Computed values

## RhPd5 in Cmmm
r2SCAN results
optical absorption per unit volume of a small spherical particle in water between 400 and 700 nm: 13 μm²/μm³
optical absorption per unit volume of a small spherical particle in water between 700 and 1350 nm: 2.7 μm²/μm³

## La2Cu15Ag2 in R-3m
r2SCAN results
optical absorption per unit volume of a small spherical particle in water between 400 and 700 nm: 21 μm²/μm³
optical absorption per unit volume of a small spherical particle in water between 700 and 1350 nm: 3.0 μm²/μm³

## Sc2Ni2Al in Immm
r2SCAN results
optical absorption per unit volume of a small spherical particle in water between 400 and 700 nm: 17 μm²/μm³
optical absorption per unit volume of a small spherical particle in water between 700 and 1350 nm: 6.4 μm²/μm³

## Fe-Pd-Ag compound FePd2Ag in P4/mmm, No. 123
r2SCAN results
optical absorption per unit volume of a small spherical particle in water between 400 and 700 nm: 14 μm²/μm³
optical absorption per unit volume of a small spherical particle in water between 700 and 1350 nm: 5.8 μm²/μm³

## Ni5SnS2 (nickel tin sulfide) in I4/mmm, No. 139
r²SCAN+rVV10 results
optical absorption per unit volume of a small spherical particle in water between 400 and 700 nm: 21 μm²/μm³
optical absorption per unit volume of a small spherical particle in water between 700 and 1350 nm: 4.3 μm²/μm³

## Ta-Nb-W-Mo compound Ta2NbW3Mo6 in Immm, No. 71
r2SCAN results
optical absorption per unit volume of a small spherical particle in water between 400 and 700 nm: 11 μm²/μm³
optical absorption per unit volume of a small spherical particle in water between 700 and 1350 nm: 3.9 μm²/μm³

## Fe-Pd-Pt compound FePd3Pt2 in Cmmm, No. 65
r2SCAN results
optical absorption per unit volume of a small spherical particle in water between 400 and 700 nm: 12 μm²/μm³
optical absorption per unit volume of a small spherical particle in water between 700 and 1350 nm: 2.8 μm²/μm³

## In-Ga compound InGa6 in P4/nbm, No. 125
r2SCAN results
optical absorption per unit volume of a small spherical particle in water between 400 and 700 nm: 3.8 μm²/μm³
optical absorption per unit volume of a small spherical particle in water between 700 and 1350 nm: 1.2 μm²/μm³

## Ba2In2Ge (barium indium germanide) in C2/m, No. 12
r2SCAN results
optical absorption per unit volume of a small spherical particle in water between 400 and 700 nm: 18 μm²/μm³
optical absorption per unit volume of a small spherical particle in water between 700 and 1350 nm: 6.4 μm²/μm³

## Hf-Ni-Rh-Ir compound HfNiRhIr in Pmmm, No. 47
r2SCAN results
optical absorption per unit volume of a small spherical particle in water between 400 and 700 nm: 8.8 μm²/μm³
optical absorption per unit volume of a small spherical particle in water between 700 and 1350 nm: 5.1 μm²/μm³

## YZrPt6 in P4/mmm
r2SCAN results
optical absorption per unit volume of a small spherical particle in water between 400 and 700 nm: 6.9 μm²/μm³
optical absorption per unit volume of a small spherical particle in water between 700 and 1350 nm: 2.3 μm²/μm³

## Sc-Rh-Pt-In compound ScRhPtIn in I-4m2, No. 119
r2SCAN results
optical absorption per unit volume of a small spherical particle in water between 400 and 700 nm: 18 μm²/μm³
optical absorption per unit volume of a small spherical particle in water between 700 and 1350 nm: 4.3 μm²/μm³

## ordered Mg0.5Zn1.5Pt in P6/mmm, No. 191
r2SCAN results
optical absorption per unit volume of a small spherical particle in water between 400 and 700 nm: 27 μm²/μm³
optical absorption per unit volume of a small spherical particle in water between 700 and 1350 nm: 4.4 μm²/μm³

## Mg-Rh-Cu-Ga compound MgRhCuGa in Pmmm, No. 47
r2SCAN results
optical absorption per unit volume of a small spherical particle in water between 400 and 700 nm: 22 μm²/μm³
optical absorption per unit volume of a small spherical particle in water between 700 and 1350 nm: 6.3 μm²/μm³

## SbAsP2 in R3m, No. 160
r²SCAN+rVV10 results
optical absorption per unit volume of a small spherical particle in water between 400 and 700 nm: 7.3 μm²/μm³
optical absorption per unit volume of a small spherical particle in water between 700 and 1350 nm: 2.9 μm²/μm³

## Mg-Ir-Pd compound Mg4IrPd2 in R-3m, No. 166
r2SCAN results
optical absorption per unit volume of a small spherical particle in water between 400 and 700 nm: 24 μm²/μm³
optical absorption per unit volume of a small spherical particle in water between 700 and 1350 nm: 5.0 μm²/μm³